{"formula": "BaCuGe(010) surface", "sg": "C2/m, monoclinic", "xc": "r2SCAN", "surface energy [J/m^2]": 0.7}
{"formula": "MgGa2SiAs4(103) surface", "sg": "I-42m, tetragonal", "xc": "r²SCAN+rVV10", "surface energy [J/m^2]": 0.9}
{"formula": "AgZn2AlTe4", "sg": "I-42m", "case": "(110) surface", "xc": "r2SCAN", "surface energy [J/m^2]": 0.3}
{"formula": "HgIn14Ge6S28(011) surface", "sg": "P-1, triclinic", "xc": "r2SCAN", "surface energy [J/m^2]": 0.2}
{"formula": "Zr2Sn(012) surface", "sg": "Pnma, orthorhombic", "xc": "r2SCAN", "surface energy [J/m^2]": 1.5}
{"formula": "Li3LaN2", "sg": "Pmc21", "case": "(001) surface", "xc": "r2SCAN", "remark": "may be polar", "surface energy [J/m^2]": 1.0}
{"formula": "GaNb3O9", "sg": "Pmc21", "case": "(210) surface", "xc": "r2SCAN", "surface energy [J/m^2]": 0.8}
{"formula": "HfMo7", "sg": "C2/m", "case": "(10-1) surface", "xc": "r2SCAN", "surface energy [J/m^2]": 2.8}
{"formula": "Sr3Al10Si2(22-1) surface", "sg": "C2/m, monoclinic", "xc": "r2SCAN", "surface energy [J/m^2]": 0.7}
{"formula": "GaSi3C3N(122) surface", "sg": "Pmm2, orthorhombic", "xc": "r2SCAN", "surface energy [J/m^2]": 2.8}
{"formula": "Y5Ge4Se14(1-11) surface", "sg": "P1, triclinic", "xc": "r²SCAN+rVV10", "surface energy [J/m^2]": 0.6}
{"formula": "Ti2BN(01-18) surface", "sg": "R-3m, rhombohedral", "xc": "r2SCAN", "surface energy [J/m^2]": 2.1}
{"formula": "Rb3NbO4(011) surface", "sg": "Pnma, orthorhombic", "xc": "r2SCAN", "surface energy [J/m^2]": 0.3}
{"formula": "Ca2AlTaO6(11-20) surface", "sg": "R-3, rhombohedral", "xc": "r2SCAN", "surface energy [J/m^2]": 1.5}
{"formula": "Ta2BC(010) surface", "sg": "Cmcm, orthorhombic", "xc": "PBEsol", "surface energy [J/m^2]": 2.4}
{"formula": "NaMgSCl(201) surface", "sg": "Pnma, orthorhombic", "xc": "r2SCAN", "remark": "perhaps lowered by a distortion", "surface energy [J/m^2]": 0.4}
{"formula": "Li5MgSbSe2(010) surface", "sg": "Imm2, orthorhombic", "xc": "r²SCAN+rVV10", "surface energy [J/m^2]": 0.5}
{"formula": "Zr15WO9N16(01-12) surface", "sg": "R3, rhombohedral", "xc": "r2SCAN", "remark": "may be polar", "surface energy [J/m^2]": 1.9}
{"formula": "Mn2NbGa(010) surface", "sg": "Cmcm, orthorhombic", "xc": "r2SCAN", "surface energy [J/m^2]": 1.5}
{"formula": "ZrWMo(112) surface", "sg": "Imma, orthorhombic", "xc": "r2SCAN", "surface energy [J/m^2]": 3.0}
{"formula": "Ni5Pd(001) surface", "sg": "Cmmm, orthorhombic", "xc": "r2SCAN", "surface energy [J/m^2]": 2.3}
{"formula": "AgMg8Cd7Te16(112) surface", "sg": "P-4, tetragonal", "xc": "r2SCAN", "surface energy [J/m^2]": 0.3}
{"formula": "Y2Co2BeSi", "sg": "C2/m", "case": "(11-2) surface", "xc": "r2SCAN", "remark": "perhaps lowered by a distortion", "surface energy [J/m^2]": 1.2}
{"formula": "PbSiC2(20-21) surface", "sg": "P3m1, trigonal", "xc": "PBEsol", "remark": "may be polar", "surface energy [J/m^2]": 0.6}